DFT (PBEsol) run on Ta2Nb2Mn intermetallic (I4/mmm, tetragonal), (001) facet, 8.1 Å thick film finished: density of electronic states g(E) within roughly 0.2 eV on either side of the Fermi level = 1.389 states/eV per atom
r2SCAN+D3(BJ)-ATM run on TiCu2 intermetallic (P6/mmm, hexagonal), (10-10) facet, 7.3 Å thick film finished: density of electronic states g(E) within roughly 0.2 eV on either side of the Fermi level = 0.947 states/eV per atom